Calculated properties

Within PBEsol ΔSCF on r2SCAN+rVV10 geometries, a Ru atom (bonded to 4 O) of intact adsorbed RuO4 on Ir(111) with a quarter monolayer of O adsorbed at fcc hollows in a (2×2) pattern (surface coverage 0.98 nm⁻²) (remark: not checked against measurements; a bond of the surface opens; less sure for a transition metal in a compound) is found to have a Ru 3d5/2 binding energy shift relative to Ru bonded to 4 O in gas-phase RuO₄, with the work function of the adsorbate-free surface added of -6.88 eV.
O* on clean Cu(110) (coverage of 0.93 nm⁻²) was studied in rev-vdW-DF2 (remark: the same calculation in r2SCAN+rVV10 missed its lab check), where its adsorption energy (negative if bound) equals -4.69 eV and its adsorption energy referenced to half a gas-phase O₂ molecule equals -1.61 eV.
Within ωB97M-V//ωB97X-D3(BJ), the gas-phase dissociation BH2(vinyl) → BH2 + C2H3 (remark: not checked against measurements) is found to have a bond cleavage energy at 0 K of 5.07 eV.
The reaction [C2H3O2]* + Mo(cht)(CO)3 → [C2H3O2]Mo(cht)(CO)2* + CO (Mo(cht)(CO)3 = tricarbonyl(cycloheptatriene)molybdenum) at a full inhibitor layer of acetic acid (bound by AcOH + OH* → C2H3O2* + H2O; 5.4 per nm²), less one molecule per cell, on amorphous Al₂O₃ surface with an OH density of 7.2 nm⁻² (simulation cell cross-section 1.11 nm²) was studied in ωB97M-V//r2SCAN+rVV10 (remark: not checked against measurements; from a constrained structure, not a true saddle; one patch of a glass that a learned potential made; the reference layer relaxed to a lower form; the slab has a lower form), where its transition-state energy referenced to the reactants at infinite separation equals 0.78 eV and its activation barrier from the adsorbed state equals 1.76 eV.